Computed values

| crystal | space group | functional | remark | result |
|---|---|---|---|---|
| In2S3 | R-3c | GGA-PBEsol | - | elastic constant C44 20.34 GPa; Poisson's ratio (Hill average) 0.358; longitudinal speed of sound in a polycrystal 4.805 km/s; transverse speed of sound in a polycrystal 2.262 km/s; elastic Debye temperature 270.7 K |
| CuInSSe | R3m | GGA-PBE | doubtful | elastic constant C44 13.38 GPa; Poisson's ratio (Hill average) 0.334; longitudinal speed of sound in a polycrystal 3.889 km/s; transverse speed of sound in a polycrystal 1.942 km/s; elastic Debye temperature 226.8 K |
| TiMoN | I-4m2 | PET-OMAD-S (machine-learned potential) | - | elastic constant C44 90.47 GPa; Poisson's ratio (Hill average) 0.294; longitudinal speed of sound in a polycrystal 6.953 km/s; transverse speed of sound in a polycrystal 3.758 km/s; elastic Debye temperature 550.5 K |
| TaNbN | P3m1 | SevenNet-0 (machine-learned potential) | - | elastic constant C44 68.02 GPa; Poisson's ratio (Hill average) 0.361; longitudinal speed of sound in a polycrystal 5.587 km/s; transverse speed of sound in a polycrystal 2.606 km/s; elastic Debye temperature 364.7 K |
| ZrGe2Si3N8 | R-3m | PET-OMat-S (machine-learned potential) | - | elastic constant C44 155.5 GPa; highest zone-centre vibration of the computed cell 854.1 cm⁻¹; energy of mixing from Ge3Si3N8 and Zr3Si3N8 in the R-3m structure 77.89 meV/atom; Poisson's ratio (Hill average) 0.196; longitudinal speed of sound in a polycrystal 9.127 km/s; transverse speed of sound in a polycrystal 5.612 km/s |
| Co2FeAl | P4/mmm | MACE-MPA-0 (machine-learned potential) | - | elastic constant C44 133.9 GPa |
| Ti3CN2 | P-3m1 | MACE-MPA-0 (machine-learned potential) | - | elastic constant C44 209.1 GPa; Poisson's ratio (Hill average) 0.213; longitudinal speed of sound in a polycrystal 10.11 km/s; transverse speed of sound in a polycrystal 6.106 km/s; elastic Debye temperature 940.6 K |
| In2CS | R3m | PET-OMAD-S (machine-learned potential) | - | elastic constant C44 20.23 GPa; Poisson's ratio (Hill average) 0.308; longitudinal speed of sound in a polycrystal 4.506 km/s; transverse speed of sound in a polycrystal 2.374 km/s; elastic Debye temperature 288.3 K |